Q: What does r²SCAN give for Al3In2As3P2 (R3m, #160) (-0.5% isotropic strain within the (0001) plane)?
A: The ε(0) is 11.1.

Task: estimate the PBEsol result for the gallium aluminum phosphide GaAlP2 (R3m, #160) (pressurized to 1.5 GPa).
Answer: volume per atom 19.9 A^3/atom